{"formula": "langasite-type La3Ga5ZrO14", "xc": "DFT-r2SCAN", "root mean square atomic displacement (O, ∥ c, 298 K) [Å]": 0.091, "root-mean-square displacement of oxygen perpendicular to the c axis at 298 K [Å]": 0.104}
{"formula": "orthorhombic LaYS3", "sg": "Pnma", "xc": "r2SCAN+rVV10", "√⟨u_a²⟩ of La at 298 K [Å]": 0.086, "√⟨u_b²⟩ of La at 298 K [Å]": 0.129, "root mean square atomic displacement (La, ∥ c, 298 K) [Å]": 0.107, "√⟨u_a²⟩ of Y at 298 K [Å]": 0.085, "√⟨u_b²⟩ of Y at 298 K [Å]": 0.091, "root mean square atomic displacement (Y, ∥ c, 298 K) [Å]": 0.096}